Simulation summary

[r2SCAN meta-GGA] C1 Fe3 [R-3c]: net magnetic moment μ = 1.74 μB per atom [experiment: C1 Fe3 (cementite, Pnma): saturation moment per atom = 1.2 μB (291 K, average per Fe atom at 18 C)]
[r2SCAN meta-GGA] Al1 Ca3 Sb4 Sc1 [R3c]: mean atomic volume = 29.4 Å³ per atom
[r²SCAN+D4] 1T-HfTe2: crystallographic density Dx = 7.62 g cm⁻³, energy above the convex hull of competing phases = -133 meV per atom, density of states at the Fermi level = 0.10 per eV per atom
[r2SCAN meta-GGA] As4 Ba1 Pd1 Ti2 [Pbcm]: net magnetic moment μ = 0.00 μB per atom